DFT results

When a C atom (bonded to O and W, and to Si of the surface) of intact adsorbed W(CO)6 on adsorbate-free Si(100) with buckled Si-Si dimers in a p(2×2) arrangement (θ = 0.85 nm⁻²) is calculated with PBEsol ΔSCF on r2SCAN+rVV10 geometries (remark: its lab check passed, but had no case like this; at best metastable, as a reacted form is lower; less sure, as electrons probably drifted into a level that the hole pulls down), the C 1s core-electron binding energy (CEBE) from the adsorbate-free substrate's vacuum level on a scale anchored to one measured line is 290.50 eV.
When [Fe(NH3)(H2O)5]^3+ + NH3 <=> [Fe(NH3)2(H2O)4]^3+ + H2O (aqueous) is calculated with ωB97M-V/SMD//B3LYP-D4 with 12 explicit outer waters (remark: this method missed its lab check; the method's mean absolute error on like measurements is 1.8 log units), the log K for binding at 25 °C is 4.6 and the Δ_rG° at 25 °C is -26.0 kJ/mol.
We ran HSE06-D3(BJ)//r2SCAN+rVV10 with a CCSD(T) cluster correction on the etch step (*O)3SiH + HF(g) → (*O)3SiF + H2(g) (HF replacing H) on α-cristobalite SiO2(101) surface with 4.9 single silanols/nm² (1.63 nm² slab model) (remark: not checked against measurements) and found that its adsorption energy ΔE_ads of the unreacted species (more negative = more strongly bound) is -0.63 eV, its relative energy of the separated products (separated reactants = 0) is -1.41 eV, its reaction energy ΔE_r (free reactants to adsorbed products, desorption excluded) is -1.48 eV and its desorption energy of the gas-phase product is 0.07 eV.
We ran r2SCAN+rVV10//rev-vdW-DF2 on solid Rh(C6H8)(C5H4Me) (C6H8 has SMILES C1=CCCC=C1) (molecular solid in P21/c, primitive cell of 4 formula units, assumed to pack like the corresponding iridium compound) (remark: the same calculation in rev-vdW-DF2 missed its lab check on differences between like compounds) and found that its static sublimation energy without vibrational contributions is 106.0 kJ/mol and its ΔH_subl at 298 K (est., static energy less 2RT) is 101.0 kJ/mol.
We ran r2SCAN+rVV10 on HF adsorbed on AlN(0001) with NH2 on 3/4 of the top Al atoms and NH3 on the remaining 1/4 (coverage 1.00 per nm², reacted: split into F (on Al) and H (on N), 1 F-H bond opened) (remark: not checked against measurements; the slab has an unscreened polarization field; other products may be lower) and found that its reactive adsorption energy from the gas (negative if exothermic) is -1.66 eV.
We ran r2SCAN on r2SCAN+rVV10 geometries on a C atom (in C2H5; bonded to 2 H and C, and to 3 Cu of the surface) of reacted ZnEt2 (split into C2H5Zn (on Cu) and C2H5 (on Cu)) on bare Cu(111) (coverage 0.67 per nm²) (remark: other products may be lower) and found that its ground-state Bader charge of C is -0.35 e, its Bader charge of C with the core hole (hole charge included) is -1.12 e and its Bader electrons gained by the adsorbate upon core-hole creation (overestimates the charge transfer) is 0.67.
We ran HSE on interstitial B (B_i) diffusion in monoclinic ZrO2 (P21/c, #14) (path: the lowest for long-range travel along one line, charge +3) (remark: a rival form or path lies close; not checked against measurements) and found that its migration volume ΔV_m = ∂E_m/∂P is -5.7 Å³, its biaxial strain sensitivity of the activation energy for migration, (001) plane, tension positive is -114 meV/% and its strain coefficient of the migration energy under uniaxial tension along [100] is 44 meV/%.
When (cyclopentadienyl)trimethoxohafnium adsorbed on amorphous HfO2 with 6.7×10¹⁴ OH/cm² (slab cell with a surface area of 1.19 nm²) is calculated with ωB97M-V//r2SCAN+rVV10 (remark: not checked against measurements; one patch of a glass that a learned potential made), the non-dissociative adsorption energy (negative if bound) is -3.03 eV.